Simulation summary

Formula	Space group	Case	Functional	Remark	Result
L12 Au3Ag	Pm-3m	(111) surface, 9.4 Å film	AM05	-	work function 5.08 eV
Ru2GeSi	P21	-	PET-OMat-S (machine-learned potential)	-	shear modulus (VRH average) 78.59 GPa; Hill Young's modulus EH 205.7 GPa; Poisson's ratio from the Hill-averaged bulk and shear moduli 0.309; polycrystalline longitudinal sound velocity 5.613 km s⁻¹; transverse sound velocity vt of the polycrystalline aggregate 2.954 km s⁻¹; Debye temperature derived from elastic moduli 408.4 K
Pb3I5Cl	-	sheet	DFT (PBEsol)	doubtful: the cell and its end members may not have kept one structure	mixing enthalpy ΔH_mix with respect to PbI2 and PbCl2 in the same 2D structure 2.828 meV per atom
monoclinic YSc3InN5	Cm	neutral Sc vacancy (V_Sc) (site 2 of 3), 30-atom cell	DFT (PBE)	doubtful: the moment doesn't fit the electron count, so bands are partly filled on this k-mesh	net spin magnetisation per cell 1.749 μ_B; max. atomic spin moment ms 0.300 μ_B